First-principles data

Within r2SCAN+rVV10, an Au-for-Co substitution (Au_Co) in CoO2Pd delafossite (1 out of 7) is found to have a substitution energy of 6.14 eV. Within DFT-PBEsol, a La-for-Ba substitution (La_Ba) (6-fold site) in Ba5Co5O14 (P-3m1, #164) (1 out of 5) is found to have a substitution energy of -1.87 eV.